Calculated properties

We ran HSE06 on Hf2Fe2IrRhAlIn (space group I212121, orthorhombic) and found that its energy relative to the composition-weighted average of Hf2Fe2IrRhAl2 and Hf2Fe2IrRhIn2 in their P-4m2 forms is 4.200 meV per atom.